DFT results

| formula | space group | system | method | remark | result |
|---|---|---|---|---|---|
| Mo1 Si2 | I4/mmm | Pd_Mo | PBEsol | not checked against measurements | relative formation energy of Pd (most stable site = 0) under extreme Mo-rich conditions, at which a native defect forms at no energy cost 3.64 eV; relative formation energy of Pd (most stable site = 0) under extreme Si-rich conditions, at which a native defect forms at no energy cost 0.00 eV; formation energy relative to the most stable Pd site, at the midpoint of the chemical potential range 0.00 eV |
| SiH4* → SiH3* + H* on Rh(111) already carrying 4.0 × 10¹⁴ Cl adatoms/cm² | - | simulation cell of 1.01 nm² in the surface plane | optB88-vdW//rev-vdW-DF2 | not checked against measurements; an adsorbed state may be short-lived; it may split as it lands | reaction energy E_rxn, non-interacting separate adsorbates -1.46 eV |
| biaxially strained (+3.0%) clean Si(001)-(2×1) | - | reaction Ge2H6(g) → GeH3* + GeH3* (dissociative adsorption; the two halves go to facing atoms of two dimer rows) at whichever two nearby dimer atoms give the lowest path (bare Si and bare Si), 2.51 nm² slab cell | r²SCAN+rVV10 | - | TS bond distance Ge-Si, shorter of the two bonds formed in the reaction 2.75 Å; TS bond distance Ge-Si, longer of the two bonds formed in the reaction 3.14 Å; TS bond length of the Ge–Ge bond that is cleaved 2.60 Å; lower bound on the size of the imaginary frequency along the reaction coordinate at the TS 115 cm^-1 |
| adsorbate-free InP(110) | - | reaction HfCl4 → HfCl3* + Cl* (dissociative adsorption), 1.47 nm² slab cell | r²SCAN+rVV10 | - | d_Hf-P (new bond, final state) 2.48 Å; d_Cl-In (new bond, final state) 2.38 Å |
| amorphous SiO2 with 4.1×10¹⁴ OH/cm² | - | RuO4 adsorbed on a full inhibitor layer of 1,3-dimethylimidazol-2-ylidene (bound by IMe + H* → C5H9N2*; 0.7 per nm²), lateral cell area: 1.45 nm² | rev-vdW-DF2//r²SCAN+rVV10 | not checked against measurements; one patch of a glass that a learned potential made; the slab has a lower form | energy of molecular adsorption, with negative values meaning bound -0.52 eV |
| initially bare TiN(100), after adsorbing 8.4 O per nm² | - | 0.71 nm² cell | rev-vdW-DF2//r²SCAN+rVV10 | a rebuilt layer, which a real surface needn't reach; the slab may be too thin | surface work function 5.58 eV; modification-induced work function change, ΔΦ 2.39 eV |
| amorphous In-Zn oxide (In:Zn = 1:2) | - | O atom (bonded to 1 In and 3 Zn; 3.18 Å from the defect) at an O vacancy holding two H (charge +2; as one H on metal and a hydroxyl; the missing O was bonded to 2 In and 2 Zn; nearest metals Zn at 1.9 Å, In at 2.0 Å, In at 2.3 Å, Zn at 3.0 Å and Zn at 3.5 Å) | HSE06 on r²SCAN geometries | such values missed their lab check; a learned potential made the glass | electric quadrupole coupling constant C_Q of the O-17 nucleus 2.00 MHz |
| 2H-WSe2 | - | Ni_W | HSE06 | less sure for a partly filled d or f shell; a charge may not be stable; this method missed its lab check | ε(0/1+) − E_v 0.06 eV; E_c − ε(0/1+) 1.46 eV; ε(2−/1−) − E_v 1.29 eV; E_c − ε(2−/1−) 0.22 eV |
| gas-phase dissociative electron attachment e⁻ + Sn(SMe)4 → Sn(SMe)3⁻ + SMe | - | - | r²SCAN-D4//ωB97X-D3(BJ) | not checked against measurements | 0 K thermochemical threshold energy -0.17 eV |
| C1-structure CoSi2(100) with Si termination and one Cl adatom per simulation cell | - | surface cell area 113 Å² | LAK + Boltzmann transport | the same calculation in r2SCAN missed its lab check on pure metals; the bare face reconstructs in this cell | non-specularity 1 − p of electron scattering (0 if specular) 0.675; excess resistivity × film thickness per surface, thick-film limit 10.99 μΩ cm nm; σ_diff per defect 4.1 Å²; Δ(ρt) relative to the clean surface, per defect per nm² 0.67 μΩ cm nm |
| amorphous InGaZnO4 (cooled at 270 K/ps) | - | Ga atom (bonded to 4 O; 3.86 Å from the defect) at interstitial H (charge -1; as H on metal; nearest metals In at 1.8 Å, In at 1.9 Å, In at 2.6 Å, Zn at 3.2 Å and In at 3.6 Å) | LAK on r²SCAN geometries | such values missed their lab check; a learned potential made the glass; usually not the lowest form at this charge; the sign means little, as η is near 1 | ⁷¹Ga NMR quadrupolar coupling parameter C_Q -14.4 MHz |
| gaseous IrHF4 | - | - | PBE0-D3(BJ) | spin-orbit coupling is treated only roughly; a ground state's spin is unsure | d_Ir-H (central atom-ligand bond) 1.532 Å; min. d(Ir-F) (central atom–ligand) 1.824 Å; maximum centre–ligand Ir–F bond distance 1.886 Å; q(Ir) of the central atom, IAO 1.80 e; net Bader charge on the Ir center 2.02 e |
| 4H-SiC | P63mc | Ti on Si's site next to a vacancy of Si, 4H polytype, charge -2, spin 1, on the hexagonal site of Si and the quasi-cubic site of Si, about Cs symmetry, nucleus: Si with 4 C at 1.83 to 1.91 Å, 1.83 Å from the atom with the most spin, mean of 2 alike, the highest in isotropic coupling's size of 3 such | DD-PBE0 on HSE06 geometries | - | integrated spin magnetization in the atom's Voronoi volume 0.004 electrons |
| a free-standing (010) film of 6 cation layers cut from monoclinic (P21/c) ZrO2 | - | with 2 × (O replaced by NH) on each face per 27 Å² cell | HSE06 on r²SCAN+rVV10 geometries | not checked against measurements | surface energy per unit area (mean of both faces, relative to the crystal and free NH3 and H2O at 0 K) 2.52 J/m²; energy measured from bulk monoclinic (P21/c) and reservoirs of free NH3 and H2O at 0 K 701.2 meV per cation; reaction energy relative to the bare film per O replaced by NH, with NH3 consumed and H2O released (negative if favorable) 1.019 eV |
| MoC | P-6m2 | Ru migration by the vacancy mechanism, on C's site, paired with a vacancy of C | RPBE on r²SCAN geometries | the same calculation in r2SCAN missed its lab check; may not be converged with the cell's size; an upper bound | E_a for diffusion at constant c_v 1.54 eV |
| uncovered (0001) face of ruthenium | - | surface Ru atom (bonded to 9 Ru, and to B and Cl of the adsorbate; 0.1 Å above the adsorbate-free surface's top heavy atom; one of 3 alike) beside intact adsorbed BCl3, at a coverage of 0.99/nm² | r²SCAN on r²SCAN+rVV10 geometries | at best metastable, as a reacted form is lower | ground-state Bader charge of Ru 0.07 e; atoms-in-molecules (AIM) charge on Ru with the core vacancy present and its charge counted -0.22 e |